With r2SCAN+rVV10, we obtain for the reaction O-Si(SiCl3)Cl2* + H2O → O-SiCl2(OH)* + SiHCl3 (co-reactant's ligand exchange; following O-H* + Si2Cl6 → O-Si(SiCl3)Cl2* + HCl; the grafted Si is bonded to one O of the surface; SiCl3 = trichlorosilyl) on α-cristobalite SiO2(101) surface with 4.9 single silanol groups/nm² (1.63 nm² cell) (remark: not checked against measurements; other bonds change too) a final-state energy with the by-product desorbed, referenced to the isolated reactants of -0.90 eV, a reaction energy from isolated reactants to adsorbed products (before desorption) of -1.40 eV and an energy of desorption of the volatile reaction product of 0.50 eV.
With r2SCAN+rVV10//rev-vdW-DF2, we obtain for the reaction Al(CH3CH(CH2)CH3)3I* → Al(CH3CH(CH2)CH3)2I* + CH3CH(CH2)CH3* on Al/Cu-terminated η2-CuAl(001) (axes b < c < a) (remark: this method puts whole depositions too far uphill) a reaction energy with each species adsorbed separately of -0.90 eV.
With PBE0-D3(BJ) on r2SCAN+rVV10 geometries, we obtain for the reaction Zn-O + NH3 → Zn-NH2 + H-O of one molecule with one Zn-O bond in amorphous phase of ZnSnO3 (mean over 3 typical bonds) (remark: the same calculation in r2SCAN+rVV10 missed its lab check on reaction energies; a learned potential made the glass; the search is unsure in glasses with a metal; at some sites it includes a lasting rearrangement of the glass; at some sites the energy may include a settling of the glass) a ΔE_rxn (vs. free molecule + empty glass, negative = favourable) of 1.03 eV.
With ωB97M-V//r2SCAN+rVV10, we obtain for the ligand transfer F* + BI3 → I* + BFI2, which hands I to a top Al atom (originally bonded to 3 O and 3 F) on fluorinated α-Al2O3(0001), with 15.3 F per nm² (1.37 nm² cell) (remark: not checked against measurements; a surface atom is also pulled from its site) a reaction energy from the separated reactants to the adsorbed products, before desorption of 1.49 eV.